ceria (CeO2) (space group Fm-3m), +2% biaxial strain in the (001) plane, other dimensions held by r2SCAN meta-GGA → average nearest-neighbour interatomic distance 2.385 Å, minimum first-shell distance around O 2.385 Å, distance from O to its farthest first-shell neighbor 2.385 Å
tetragonal BaScTe<sub>2</sub>F (space group P4/mmm, no. 123) by r2SCAN meta-GGA → m<sub>e</sub>* 0.27 mₑ
MgLa2 (space group I4/mmm) by WC (remark: doubtful: it includes the strain energy of another functional's geometry) → formation energy from the elements -0.03 eV atom⁻¹
monoclinic NaLiSnO<sub>3</sub> (space group C2, no. 5) by DFT (PBEsol) → m<sub>e</sub>* 0.40 mₑ
Sc2GeSb2Te7 (space group P-3m1) by rVV10 (remark: without LO-TO splitting) → highest optical phonon frequency at Γ 222 cm^-1
hexagonal PtAu (space group P6<sub>3</sub>/mmc, no. 194) by SG4 → density of electronic states g(E) within roughly 0.2 eV on either side of the Fermi level 0.608 states/eV per atom, Fermi-surface average of v<sub>F</sub> 6.108 10⁵ m/s, ħω_p (directional average) 6.689 eV, ħω_p,ab 7.113 eV, Drude plasma frequency for light polarized along c 5.747 eV, (ρλ)_avg over directions 8.358 10⁻¹⁶ Ω m²
cubic Ba<sub>2</sub>ScSbO<sub>6</sub> (space group Fm-3m, no. 225), +2.25% (001) biaxial strain, out-of-plane dimension fixed by DFT (PBEsol) → strain energy per atom 14.64 meV/atom, mean in-plane stress (negative in compression) 7.139 GPa
monoclinic Ga<sub>3</sub>AlSb<sub>4</sub> (space group Pm, no. 6) by HSE06 hybrid DFT → theoretical energy band gap 0.78 eV
trigonal VW (space group P-3m1, no. 164), superlattice with 3/3 periodicity by HSE06 hybrid DFT → theoretical energy band gap 0.00 eV
TaWSi2C4 (space group P3m1) by PET-OMAD-S (machine-learned potential) → bulk modulus B<sub>0</sub> 220 GPa
orthorhombic GeSiO<sub>4</sub> (space group C222<sub>1</sub>, no. 20) by r2SCAN meta-GGA → density 3.180 g/cm3, average nearest-neighbour interatomic distance 1.641 Å, a 7.035 Å, unit cell dimension b 7.046 Å, length of lattice vector c 6.942 Å
monoclinic InGeI<sub>2</sub>Br (space group Cm, no. 8) by HSE06 hybrid DFT → theoretical minimum direct energy gap 2.065 eV
Hf2TaZr3N6 (space group R32) by DFT (PBEsol) → formation energy from the elements -1.77 eV atom⁻¹
MgSc2Ir (space group P4/mmm), on the lattice of MgSc2Ni by DFT-LDA → density of electronic states g(E) within roughly 0.2 eV on either side of the Fermi level 0.734 states/eV per atom
tetragonal Ta<sub>2</sub>RhCu (space group P4/mmm, no. 123) by r2SCAN meta-GGA → ρλ perpendicular to the c-axis 6.070 10⁻¹⁶ Ω m², bulk resistivity × MFP, c direction 8.673 10⁻¹⁶ Ω m²
tetragonal TaVWRu (space group P4mm, no. 99) by optB88-vdW → theoretical energy band gap 0.00 eV